{"compound": "gas-phase dissociative ionization e⁻ + SbH2(OEt) → SbH2⁺ + OEt + 2 e⁻", "method": "PBE0-D3(BJ)//ωB97X-D3(BJ)", "remark": "not checked against measurements; a structure keeps a stray imaginary mode", "thermodynamic energy threshold E_thr at 0 K [eV]": 11.27}
{"compound": "cyclo[C(CCH2)CHCHCHCH] adsorbed on Al/Ir-terminated IrAl(110)", "method": "detailed balance with unit sticking on r²SCAN+rVV10//rev-vdW-DF2", "remark": "the same calculation in rev-vdW-DF2 missed its lab check on binding energies", "log10(k_des/s⁻¹) at 200 °C": -17.2, "log10(k_des/s⁻¹) at 300 °C": -10.7, "log10(k_des/s⁻¹) at 400 °C": -6.2}
{"compound": "gas-phase ion-pair production with cation rearrangement (e⁻ + SiF₃(OCH₂CF₃) → SiF₂(OCH₂CF₃)⁺ + F⁻ + e⁻)", "method": "r²SCAN-D4//ωB97X-D3(BJ)", "remark": "not checked against measurements", "thermodynamic energy threshold E_thr at 0 K [eV]": 10.13}
{"compound": "amorphous InGaZnO4 (cooled at 270 K/ps)", "system": "Zn atom (bonded to 5 O; 3.03 Å from the defect) at interstitial H (charge +1; as a hydroxyl; nearest metals Ga at 2.3 Å, Ga at 2.7 Å, Zn at 2.7 Å, In at 2.8 Å and Zn at 3.0 Å)", "method": "HSE06 on r²SCAN geometries", "remark": "such values missed their lab check; a learned potential made the glass", "⁶⁷Zn NQCC (C_Q) [MHz]": 21.7}